First-principles data

formula  symmetry  system  functional  remark  result  experiment
Pt2Mo-type Ni2V  -  -2% uniaxial deformation along [100]  PET-OMAD-S (machine-learned potential)  -  elastic strain energy 3.412 meV/atom; σ_uniaxial (tensile > 0) -5.247 GPa  -
CaGeH2O4  I-42d  under an applied pressure of 6 GPa  GGA-PBEsol  -  V/N 9.7 Å3/atom  -
O2PbSn  R3m  (0001) plane strained biaxially by +3%, remaining dimensions unchanged  r²SCAN  -  theoretical min. direct gap 1.595 eV  -
ZrSiO4  F-43m  -  GGA-PBEsol  -  heat of formation -3.05 eV per atom  ZrSiO4 (phase not stated): formation enthalpy = -2036 kJ/mol, or -3.517 eV/atom (298 K)
BiHf2KO6  Pmm2  +1.5% uniaxial deformation along [100]  GGA-PBE  -  theoretical min. direct gap 3.286 eV  -
C2N2NbW3  Pmm2  (001) plane strained biaxially by +2%, remaining dimensions unchanged  r²SCAN  -  theoretical energy gap 0.00 eV  -
TiMoAlC  P-3m1  -  r2SCAN+rVV10  -  lowest ω_opt(Γ) (< 0 if imaginary) 96.95 cm⁻¹  -
MoS3Se3W2  -  sheet  GGA-PBE  -  theoretical energy gap 1.61 eV  -
zinc blende InSb  -  -  GGA-PBE  -  density 5.384 g/cm^3; average nearest-neighbor distance 2.872 Å; cell length a 6.633 Å; mean distance between the indium site and the 4 closest atoms 2.872 Å  density = 5.775 g/cm³ (298 K), a = 6.45 Å
BiHf2NaO6  I-42m  -  PET-OMat-S (machine-learned potential)  -  lowest ω_opt(Γ) (< 0 if imaginary) -161.3 cm⁻¹  -
As2B4PSb  P-42m  -  PET-OMat-S (machine-learned potential)  -  C44 124.4 GPa  -
Pt2GeSi  Pmma  -  BLYP  doubtful: it includes the strain energy of another functional's geometry  heat of formation -0.26 eV per atom  -